Calculated properties

Ca2GaRhO5 [Cmc21] / r2SCAN (remark: signs depend on the cell's orientation) / electrooptic constant r33 1.06 pm/V / electrooptic constant r42 -0.79 pm/V / electrooptic constant r51 0.44 pm/V / electrooptic constant r13 0.37 pm/V / electrooptic constant r23 -0.28 pm/V
trigonal rubidium hexafluorohafnate (Rb2HfF6) [P-3m1] / r2SCAN / wavenumber of the most intense infrared band 478 cm⁻¹ / IIR of the strongest band 816 km/mol / total infrared intensity 1814 km/mol / highest polar longitudinal optical phonon frequency 546 cm⁻¹